DFT results

## monoclinic zirconium dioxide, Hf_Zr-C_O, charge +1, spin 1/2, on the O site with 3 Zr at a mean 2.09 Å, about C1 symmetry, nucleus: O with 3 Zr at 2.05 to 2.15 Å, 2.75 Å from the atom with the most spin
r²SCAN on HSE06 geometries results
remark: in a test radical the isotropic part was over 25% off the all-electron value
isotropic ¹⁷O hyperfine constant A_iso: -9.12 MHz
axial component of the ¹⁷O hyperfine tensor, (A∥ − A_iso)/2: -4.07 MHz

## isolated Mn_ad on Cu(100) (biaxial tension, ε = 3%)
RPBE results
remark: the same calculation in r2SCAN+rVV10 missed its lab check on metal adatoms
adsorption energy referenced to the isolated gas-phase atom (negative if bound): -2.214 eV